How well do first-principles methods describe MnTe2 (Pa-3)?

Density. Calculations give 7.168 g/cm³ with rev-vdW-DF2 and 6.909 g/cm³ with PBE. Measurements give 6.15 g/cm³ (from lattice constant).

Formation energy. Calculations give -0.113 eV/atom with PBE, -0.117 eV/atom with PBEsol, -0.189 eV/atom with PET-OMat-S (machine-learned potential), -0.162 eV/atom with SevenNet-l3i5 (machine-learned potential), -0.189 eV/atom with MACE-MPA-0 (machine-learned potential) and -0.099 eV/atom with rev-vdW-DF2. Measurements give -125.6 kJ/mol, or -0.4339 eV/atom (formation enthalpy).